Simulation summary

Compound	Symmetry	Case	Theory	True stress σ at a tensile strain of 1% [GPa]	True stress σ at a tensile strain of 2.5% [GPa]	True stress σ at a tensile strain of 5% [GPa]	True stress σ at a tensile strain of 7.5% [GPa]	True stress σ at a tensile strain of 10% [GPa]	True stress σ at a tensile strain of 12.5% [GPa]
Sn	I4_1/amd	white-tin-type structure, in tension along [110], other stresses relaxed	DFT-r2SCAN	0.74	1.77	3.25	4.35	5.07	5.35